Computed values

Ge_Zn point defect close to the interface of amorphous Al2O3 on amorphous InGaZn4O7, 2.3 Å from interface 1 on the amorphous InGaZn4O7 side | TASK (remark: one site in one model; shallow levels aren't counted) | charge state stable throughout the band gap of amorphous InGaZn4O7 2 e